According to r²SCAN, H interstitial in an amorphous In-W mixed oxide (In:W = 14:1 by moles of metal) (156-atom supercell, sample 2) (remark: a learned potential made the glass; the activation energy is too high, to judge by measurements on In-Ga-Zn oxides) has a long-range migration barrier from the deepest site (charge +1) of 1.02 eV. At the r²SCAN+rVV10 level, a gain peak (mostly the scissor of CH2 bonded to C and Si) in the infrared difference spectrum (after less before, reacting groups only, field normal to the surface, 20 cm-1 line width) of the step O-H* + O-Si(nPr)Cl2* → (O)2Si(nPr)Cl* + HCl (earlier: Si(nPr)Cl3 binds at O-H and loses Cl as HCl) on amorphous SiO2 surface carrying 4.1 × 10¹⁴ OH/cm² (1.5 nm² supercell) (remark: such values missed their lab check in r2SCAN+rVV10; one small patch, and a learned potential made the glass; the product may have lower forms) shows a harmonic wavenumber of 1424 cm-1. According to rev-vdW-DF2, the band of the symmetric Si-Cl stretch of Cl bonded to Si (one mode per cell) at the reacting site after the step SiHCl3(g) → SiHCl2* + Cl* (at two bonded surface atoms (bare Ge and bare Ge)) on otherwise H-saturated Si(110) surface (1.3 nm² supercell) (remark: not checked against measurements; the product may have lower forms) has an infrared intensity (per cell, field normal to the surface) of 37 km/mol. At the GGA-PBEsol level, intergranular diffusion of Cu along the Σ5 (001) twist grain boundary of fcc Rh (remark: the same calculation in r2SCAN missed its lab check; may depend on the cell's width) shows an activation energy in the easiest direction minus the bulk's of -1.87 eV and an activation energy in the easiest direction minus the bulk's, plus the segregation energy of -2.11 eV. At the HSE06+D3(BJ)//r²SCAN+rVV10 level, Sn_2 on single-layer MoSe2 (lowest-energy geometry found, no chemical reaction with the support) (remark: the same calculation in r2SCAN+rVV10 missed its lab check) shows a binding energy per atom against isolated adatoms (positive if bound) of 0.82 eV, an energy to detach one atom as an isolated adatom of 1.63 eV and a binding energy per atom against free atoms (positive if bound) of 2.14 eV. At the LAK on r²SCAN geometries level, α-Ga2O3 (R-3c) with Sn at 6.25% of the Ga positions and a dopant density of 2.6 × 10²¹ /cm³ (neutral dopants arranged periodically, fixed undoped r2SCAN cell, without spin-orbit interaction) (remark: not checked against measurements) shows a number of free electrons per dopant of 1. At the r²SCAN level, an O atom (bonded to 3 Zn; 4.00 Å from the defect) at an O vacancy with two H 3.6 and 3.9 Å away (charge +2; as one H on metal and a hydroxyl; the missing O was bonded to 1 In and 3 Zn; the metals nearest to the vacant site are Zn at 1.7 Å, Zn at 2.2 Å, Zn at 2.2 Å, In at 2.5 Å and Zn at 3.0 Å) in amorphous In-Ga-Zn-O (In:Ga:Zn = 2:1:3) (remark: not checked against measurements; a learned potential made the glass; without the cell's charged background, about 0.2 eV higher per unit of positive charge; with the core hole its sign may differ) shows an initial-state O 1s binding-energy shift (relative to its element's mean in the defect-free film) of -0.18 eV and an initial-state O 1s binding-energy shift (relative to the same atom without the defect) of -0.03 eV. According to LAK on r²SCAN geometries, an O atom (bonded to 2 Ga and 1 Zn; 2.73 Å from the defect) at interstitial H (charge -1; as H on metal; nearest metals Zn at 1.7 Å, Zn at 1.8 Å, Ga at 3.0 Å, Ga at 3.1 Å and Ga at 3.1 Å) in amorphous gallium-zinc oxide (1:1 Ga:Zn) (remark: such values missed their lab check; a learned potential made the glass; usually not the lowest form at this charge) has a quadrupole coupling C_Q of ¹⁷O of -4.46 MHz. According to TASK, interstitial O near the interface of amorphous HfO2 on amorphous In3GaZn2O8 (5.1 Å into the amorphous HfO2 from interface 1, bonded to 3 Hf + 1 O at charge +2, bonded to 3 Hf at charge -2) (remark: one site in one model; a metastable level in HSE06; the glass itself may hold the carrier; includes a wider rearrangement of the stack; the defect moves or rebonds away from this site; the same calculation in HSE06 missed its lab check) has a transition level above valence band of amorphous In3GaZn2O8 (-1/-2) of 0.06 eV. At the DD-PBE0 on HSE06 geometries level, the indium-vacancy pair (In_Ga–v_N) in gallium nitride (charge 0, spin 1/2, about Cs symmetry, nucleus: In with 3 N at 2.15 to 2.20 Å, part of the defect, 2.86 Å from the atom with the most spin) shows a quadrupole coupling eQVzz/h of ¹¹⁵In of -41.1 MHz and a net spin on the atom (in its Voronoi cell) of 0.077 electrons. At the GGA-PBEsol level, wurtzite AlN co-doped with 12.5% Mg and 12.5% Zr on the cation sublattice, with the dopants filling adjacent basal planes one after another (no applied stress, Al36Mg6Zr6N48 supercell, polarity inversion in 48 f.u. via the lowest-energy unconstrained route found) (remark: not checked against measurements) shows a switching barrier of 68.7 meV per formula unit. At the transition-state theory with Eckart tunneling on r²SCAN-D4//ωB97X-D3(BJ) level, the gas-phase oxidative addition NbHCp2 + NH3 → NbH2(NH2)Cp2 (remark: the same calculation in ωB97M-V missed its lab check on rates; needs a change of spin, so may be far slower; another path, which needs no crossing of spins, may set the rate; may be far slower at low pressure) shows a log10 of the rate constant in cm³ molecule⁻¹ s⁻¹ (100 °C, singlet path, high-pressure limit) of -19.3, a log10 of the rate constant in cm³ molecule⁻¹ s⁻¹ (200 °C, singlet path, high-pressure limit) of -18.2, a log10 of the rate constant in cm³ molecule⁻¹ s⁻¹ (300 °C, singlet path, high-pressure limit) of -17.5 and a log10 of the rate constant in cm³ molecule⁻¹ s⁻¹ (400 °C, singlet path, high-pressure limit) of -16.9.